Q: What does r²SCAN give for Ru2Ni3AlSi4 (Cmmm)?
A: The average nearest-neighbor distance around Si (CN = 14) is 2.643 angstrom.